Calculated properties

Compound & Space group & System & Method & Remark & Isotropic ²⁷Al hyperfine coupling a [MHz] & Axial ²⁷Al hyperfine coupling b (A∥ = a + 2b) [MHz] \\
\hline
wurtzite AlN & P63mc & Mn on Al's site, charge +2, spin 1, about C3v symmetry, nucleus: Al with 4 N at 1.86 to 2.00 Å, 3.1 Å from the atom with the most spin, mean of 3 alike & DD-PBE0 on HSE06 geometries & the isotropic part lacks core polarization & 7.34 & 1.16 \\
corundum (Al2O3) & - & Pb substituting for Al, charge 0, spin 1/2, about C3 symmetry, nucleus: Al with 6 O at 1.88 to 1.96 Å, 2.96 Å from the atom with the most spin & r²SCAN on HSE06 geometries & the isotropic part lacks core polarization & -2.93 & 0.36 \\